[PBEsol] PbNa₂O₂ (P2₁2₁2₁, No. 19), (010) surface, thickness t = 6.8 Å: E_vac − E_CBM = 2.28 eV